Computed values

With PBEsol, we obtain for HfZrNi2Si4 (Pm) a calculated VBM–CBM gap of 0.00 eV.
Calculations on Pb2SeSO6 (No. 6) (-2% biaxial strain parallel to (010)) with HSE06@PBE yield a calculated VBM–CBM gap of 4.12 eV.